DFT results

* (110) facet of CoSi$_2$, Co/Si-terminated, with adsorbed NH, cell cross-section 1.21 nm^2: r2SCAN+rVV10//rev-vdW-DF2 (remark: not checked against measurements; may be too high, as it was run without spin) E$_{form}$ per adsorbate (mean, 0.8 nm⁻², reference states NH$_3$(g), H$_2$(g)) -0.73 eV, E$_{form}$ per adsorbate (mean, 2.5 nm⁻², reference states NH$_3$(g), H$_2$(g)) -0.76 eV, E$_{form}$ per adsorbate (mean, 4.9 nm⁻², reference states NH$_3$(g), H$_2$(g)) -0.71 eV
* polar orthorhombic (Pca21) Hf$_{0.5}$Zr$_{0.5}$O$_2$ with Ti on 6.25% of the cation sites, (001)-oriented film, ε = +2% (biaxial), one Hf$_{15}$Zr$_{15}$Ti$_2$O$_{64}$ special quasirandom structure, monodomain, x1 along the long cell axis, x3 along P referenced to fluorite: r2SCAN (remark: not checked against measurements) elastic tensor component C$_{44}$ 80 GPa, elastic tensor component C$_{55}$ 41 GPa, elastic tensor component C$_{66}$ 89 GPa
* a-GaZnO (Ga:Zn = 5:1), nearest metal to an H on metal at an O vacancy holding one H (charge -1; with two electrons trapped on metals): r2SCAN ΔSCF (remark: not checked against measurements; a learned potential made the glass; without the cell's charged background, about 0.2 eV higher per unit of positive charge; most sites are probably less stable than at charge +1) Ga 2p core-level shift (CLS) averaged over 4 Ga sites and referenced to the mean Ga binding energy in the defect-free film -0.52 eV, minimum Ga 2p core-level binding-energy shift over 4 Ga sites (relative to the Ga mean in the defect-free film) -0.79 eV, maximum ΔE$_B$(Ga 2p) over 4 Ga-occupied sites, referenced to the mean for Ga in the defect-free film -0.33 eV
* dissociation of adsorbed C$_2$H$_2$ into adsorbed CHC and H on CH$_3$C-precovered Rh(111) (4.0 CH$_3$C per nm²), cell cross-section 1.01 nm^2: r2SCAN+rVV10//rev-vdW-DF2 (remark: the same calculation in rev-vdW-DF2 missed its lab check on clean surfaces' barriers; any barrier to entering the layer is left out; the slab's lower magnetic state isn't used) saddle-point energy with respect to the gaseous reactant -2.03 eV